Computed values

Within HSE06 ΔSCF on r2SCAN+rVV10 geometries, a surface In atom (bonded to 5 O, and to F of the adsorbate; 1.0 Å below the adsorbate-free surface's top heavy atom; one of 2 alike) beside intact adsorbed MoF6 on clean (111) facet of bixbyite-structured In2O3 (0.56 nm⁻² coverage) (remark: its lab check passed, but had no case like this; partly dissociated, with a bond stretched by over 18%; its calibration, in a metal, may not carry over; at best metastable, as a reacted form is lower; a bond of the surface opens) is found to have an In 3d5/2 BE (vs. E_vac of the adsorbate-free surface, one-point calibration to experiment) of 449.54 eV.